DFT results

CrV$_3$ [Fm$\bar{3}$m, No. 225] by r2SCAN => DOS near E$_F$ (about ±0.4 eV) 1.353 states/eV per atom, highest zone-center phonon frequency of the computed cell 298.4 cm⁻¹, mixing energy relative to V and Cr in the Im$\bar{3}$m structure -27.43 meV per atom
Nb$_5$TiN$_6$ [P$\bar{6}$2m, No. 189] by r²SCAN+D3(BJ) => DOS near E$_F$ (about ±0.4 eV) 0.285 states/eV per atom
Cu$_4$PdSc [F$\bar{4}$3m, No. 216] by HSE06 => DOS near E$_F$ (about ±0.4 eV) 0.469 states/eV per atom, highest zone-center phonon frequency of the computed cell 322.7 cm⁻¹
AuCu$_2$SbSe$_4$ [I$\bar{4}$2m, No. 121] by LAK => DOS near E$_F$ (about ±0.4 eV) 0.261 states/eV per atom
Ir$_3$Fe [P4/mmm, No. 123], +1.5% biaxial strain in the (001) plane by BEEF-vdW => DOS near E$_F$ (about ±0.4 eV) 1.126 states/eV per atom, highest spin magnetic moment among all atomic sites 2.777 μB, energy difference ΔE with respect to the unstrained lattice 8.193 meV per atom, half-trace of the in-plane stress tensor (compression negative) 6.018 GPa
PbRu$_2$Cr [R$\bar{3}$m, No. 166], on the lattice of CrRu2Sn by r2SCAN => DOS near E$_F$ (about ±0.4 eV) 0.376 states/eV per atom, highest spin magnetic moment among all atomic sites 2.661 μB
Ni$_4$SrO$_8$ [R$\bar{3}$m, No. 166] by rMS-RPBEl => DOS near E$_F$ (about ±0.4 eV) 0.445 states/eV per atom, spin polarisation near the Fermi level 23.68 %, highest spin magnetic moment among all atomic sites 1.548 μB
InTi$_2$HfC [P4/mmm, No. 123] by r2SCAN => DOS near E$_F$ (about ±0.4 eV) 0.695 states/eV per atom
La$_2$Se [Cmc2$_1$, No. 36] by PBEsol => DOS near E$_F$ (about ±0.4 eV) 1.388 states/eV per atom
Pt$_2$Ta$_2$HfS$_{10}$ [C2/m, No. 12], -0.75% biaxial strain in the (100) plane by r2SCAN => DOS near E$_F$ (about ±0.4 eV) 0.282 states/eV per atom
In$_6$TiHfSc$_4$ [I4/mmm, No. 139] by TPSS (remark: doubtful: the cells may be in different spin or electronic states, so their differences needn't come from the stated change) => DOS near E$_F$ (about ±0.4 eV) 0.752 states/eV per atom
GaAlIn2N3As [Pm, No. 6] by r²SCAN+SOC => DOS near E$_F$ (about ±0.4 eV) 0.101 states/eV per atom, excess enthalpy over a mechanical mixture of Pm In$_2$Al$_2$N$_3$As and Pm In$_2$Ga$_2$N$_3$As -3.730 meV per atom
sodium diselenide [P6$_3$/mmc, No. 194], on the lattice of NaS by TASK => DOS near E$_F$ (about ±0.4 eV) 0.356 states/eV per atom
Al$_2$PdCuZr$_2$ [C2/m, No. 12] by PBEsol => DOS near E$_F$ (about ±0.4 eV) 0.918 states/eV per atom, spin polarisation near the Fermi level 2.86 %, highest zone-center phonon frequency of the computed cell 433.3 cm⁻¹, highest spin magnetic moment among all atomic sites 0.319 μB
Al$_3$In$_3$N$_5$As [P3m1, No. 156] by HSE06 => DOS near E$_F$ (about ±0.4 eV) 0.086 states/eV per atom
ScAlIr2 [P4/mmm] by LDA => DOS near E$_F$ (about ±0.4 eV) 0.183 states/eV per atom
CoAl$_2$ [P4/mmm, No. 123] by r2SCAN => DOS near E$_F$ (about ±0.4 eV) 0.393 states/eV per atom, unscreened plasma energy averaged over polarisation directions 5.878 eV, unscreened plasma energy in the basal plane 6.402 eV, ω$_p$ ∥ c 4.656 eV, ρ$_{0λ}$ averaged over transport directions 11.10 10⁻¹⁶ Ω m², ab-plane ρ × λ 9.329 10⁻¹⁶ Ω m²
Sn$_2$Ti$_3$S$_5$Se$_5$ [P3m1, No. 156], at 8 GPa by r²SCAN+SOC => DOS near E$_F$ (about ±0.4 eV) 0.225 states/eV per atom
Co$_4$LuYb [I$\bar{4}$m2, No. 119] by HSE06 => DOS near E$_F$ (about ±0.4 eV) 0.306 states/eV per atom, spin polarisation near the Fermi level -23.26 %, highest spin magnetic moment among all atomic sites 1.812 μB
AlB2-type VB2 [P6/mmm] by TM => DOS near E$_F$ (about ±0.4 eV) 0.389 states/eV per atom
W$_2$Ca$_3$As$_6$ [I4/mmm, No. 139] by HSE06 => DOS near E$_F$ (about ±0.4 eV) 0.463 states/eV per atom
antiperovskite AlLa$_3$C by N12-SX => DOS near E$_F$ (about ±0.4 eV) 0.499 states/eV per atom
AgCuCo$_4$Ti$_6$ [I4/mmm, No. 139] by r2SCAN => DOS near E$_F$ (about ±0.4 eV) 0.812 states/eV per atom, spin polarisation near the Fermi level 41.91 %, highest zone-center phonon frequency of the computed cell 297.3 cm⁻¹, highest spin magnetic moment among all atomic sites 1.367 μB, excess enthalpy over a mechanical mixture of P4/mmm Ti$_3$Co$_2$Cu and P4/mmm Ti$_3$Co$_2$Ag 27.07 meV per atom
Mo$_3$TaSe$_7$Te [P3m1, No. 156] by rVV10 => DOS near E$_F$ (about ±0.4 eV) 0.264 states/eV per atom, Hill shear modulus 28.35 GPa, aggregate Young's modulus Y (VRH) 71.18 GPa, elastic stiffness coefficient c$_{11}$ 150.2 GPa, elastic stiffness coefficient c$_{12}$ 42.53 GPa, elastic stiffness coefficient c$_{13}$ 13.54 GPa